DFT results

Within a learned potential, Reuss's bound at 300 K, on a structure that the potential relaxed and DFT didn't, Ho2CrO6 (C2/c) is found to have a Reuss bulk modulus at room temperature from a machine-learning interatomic potential of 126.8 GPa.